DFT results

tetragonal CuIrWTi in P4mm | DFT-PBEsol | density of electronic states g(E) within roughly 0.2 eV on either side of the Fermi level 0.713 states/eV per atom | average Fermi velocity 2.545 10⁵ m/s | polarization-averaged intraband plasma energy 3.552 eV | free-carrier plasma energy in the ab plane 3.803 eV | c-axis Drude plasma frequency 2.989 eV | orientationally averaged ρλ figure of merit 12.71 10⁻¹⁶ Ω m²
orthorhombic MoVN₂ in Imm2 | DFT-PBE | density of electronic states g(E) within roughly 0.2 eV on either side of the Fermi level 0.494 states/eV per atom | average Fermi velocity 3.894 10⁵ m/s
trigonal WHfC in P3m1 | DFT (LDA) | density of electronic states g(E) within roughly 0.2 eV on either side of the Fermi level 0.399 states/eV per atom | average Fermi velocity 2.285 10⁵ m/s
tetragonal AuHf₂ in I4/mmm | DFT (LDA) | density of electronic states g(E) within roughly 0.2 eV on either side of the Fermi level 0.372 states/eV per atom | average Fermi velocity 4.911 10⁵ m/s